1. Er2ZnS4 (Pnma): DD-RSH-CAM (remark: 4f levels left out) computed band gap 3.85 eV